Computed values

crystal; system; theory; remark; result
Si(110) saturated with one H on every outermost Si atom; reaction Si-H* + MoO2Cl2 → Si-MoO2Cl* + HCl (ligand exchange on a hydrogen-ended surface), surface cell area 1.25 nm²; r2SCAN+rVV10; -; Mo-Si bond length of the newly formed bond in the product 2.57 Å
CH3C(CH2)CCH* → CH2C(CH2)CCH* + H* step on ruthenium/silicon-terminated CsCl-type RuSi(110); -; RPBE//rev-vdW-DF2; -; "barrier height from the adsorbed reactant to the transition state 1.34 eV; saddle-point energy with respect to the gaseous reactant 0.36 eV"
interstitial O in amorphous In-Ga-Zn oxide (In:Ga:Zn = 4:1:1); at a site where it rests at charge 0 as a peroxide ion, with O bonded to Zn at 2.04 Å, In at 2.20 Å, In at 2.46 Å, and O bonded to In at 2.10 Å, In at 2.35 Å, Fermi level at the conduction band minimum, against ½O2; r2SCAN; "a learned potential made the glass; not checked against measurements, and a related check on crystals missed; a single hole may be bound too weakly; one site in one model"; E_form, charge state -1 0.52 eV
Ir(111) slab with a p(2×2) array of O adatoms in threefold fcc positions (¼ monolayer); "Cl atom (bonded to Si; one of 5 alike) of intact adsorbed Si2Cl6, at a coverage of 0.98/nm²"; PBEsol ΔSCF on r2SCAN+rVV10 geometries; "its lab check passed, but had no case like this; at best metastable, as a reacted form is lower; a charge-transfer final state, so the main line may lie higher"; binding energy of the Cl 2p3/2 photoemission line (zero at the Fermi level, calibrated using one measured line) 199.75 eV